When Al Σ5(310) with B and H is calculated with PBE, the grain-boundary energy γ<sub>GB</sub> is -0.122 J m-2, the ideal work of adhesion is 0.909 J m-2, the segregation energy ΔE<sub>seg</sub> for the least favourably bound solute atom is -0.279 eV and the grain-boundary expansion e<sub>GB</sub> is 0.736 Å.

When trigonal PtBi<sub>2</sub> in P-3m1, no. 164 is calculated with r²SCAN, the E<sub>f</sub> is -0.22 eV atom⁻¹.

We ran r²SCAN on orthorhombic ZrGeSi<sub>2</sub> in Cmcm, no. 63 and found that its E<sub>f</sub> is -0.43 eV atom⁻¹.

When GaN: GaN with 1 Mg and 1 Zn added, and 2 Ga and 1 N removed, structure 3d5b92 is calculated with r²SCAN, the total energy change from the initial state is -0.99 eV.

When tetragonal LaIr<sub>2</sub>Sn<sub>2</sub> in P4/nmm, no. 129 is calculated with PBE, the E<sub>f</sub> is -0.58 eV atom⁻¹.

When trigonal SrAs<sub>2</sub>O<sub>6</sub> in P-31m, no. 162 is calculated with r²SCAN, the crystal density is 4.93 g cm⁻³, the E<sub>compound</sub> − E<sub>competing</sub> phases is -93 meV per atom and the E<sub>coh</sub> is 4.66 eV atom⁻¹.

We ran HSE06 on TiO2(B) in C2/m and found that its calculated VBM–CBM gap is 4.40 eV. Experimentally, it has a band gap of 3.0 eV (TiO2 (B), n-type).

When monoclinic Rb<sub>2</sub>Re<sub>3</sub>Se<sub>6</sub> in C2/c, no. 15 is calculated with r²SCAN, the calculated VBM–CBM gap is 1.36 eV.